DFT results

compound & system & method & remark & core-level Hf 4f7/2 binding energy (from the vacuum level of the adsorbate-free surface, calibrated to one measured line) [eV] \\
\hline
monoclinic HfO2(-111) hydroxylated to 2.3 bridged and 2.3 terminal OH groups/nm² & surface Hf atom (bonded to 6 O, and to N of the adsorbate; 1.6 Å below the adsorbate-free surface's top heavy atom) beside intact adsorbed pyridine, surface concentration Γ = 0.76 nm⁻² & HSE06 ΔSCF on r2SCAN+rVV10 geometries & its lab check passed, but had no case like this; its calibration, in a metal, may not carry over; less sure for a transition metal in a compound & 21.53 \\
(101) face of alpha-cristobalite SiO2 carrying 4.9 hydroxyls per square nanometre as single silanols & Hf atom (in Cl2HHfSe; bonded to 2 Cl and Se, and to 2 O of the surface) of the adsorbed product of the step O-HfCl3* + H2Se → O-HfCl2(SeH)* + HCl (earlier: HfCl4 binds at O-H and loses Cl as HCl), surface concentration Γ = 0.61 nm⁻² & PBEsol ΔSCF on r2SCAN+rVV10 geometries & its lab check passed, but had no case like this; its calibration, in a metal, may not carry over; the product may have lower forms; less sure for a transition metal in a compound & 22.55 \\
β-Si3N4(0001) with 6.0 NH2 and 6.0 NH per nm² & Hf atom (in C13H17HfO; bonded to O and 10 C, and to N of the surface) of the adsorbed product of the step N-H* + Hf(MeCp)2Me(OMe) → N-Hf(MeCp)2(OMe)* + CH4, coverage 0.67 per nm² & HSE06 ΔSCF on r2SCAN+rVV10 geometries & its lab check passed, but had no case like this; its calibration, in a metal, may not carry over; the product may have lower forms; less sure for a transition metal in a compound & 20.17 \\